1. trigonal Ta2HfCN2 (P3m1): AM05 formation energy -1.11 eV per atom
2. Hf2CN (C2/m): DFT (LDA) formation energy -1.81 eV per atom
3. SnHfS2Se2, isolated sheet: DFT (PBE) formation energy -0.84 eV per atom
4. ScGaAl2O6 (R3): DFT (PBEsol) formation energy -2.94 eV per atom
5. Sr2ZrRuO6 (P4/mcc): MS2 (remark: doubtful: it includes the strain energy of another functional's geometry) formation energy -2.72 eV per atom
6. hexagonal W2VN3 (P-6m2): SevenNet-0 (machine-learned potential) formation energy -0.52 eV per atom
7. ZrTi2Si3O12 (P1): WC (remark: doubtful: it includes the strain energy of another functional's geometry) formation energy -2.95 eV per atom
8. monoclinic MoWTe4 (Pm): DFT (PBE) (remark: doubtful: it includes the strain energy of another functional's geometry) formation energy -0.16 eV per atom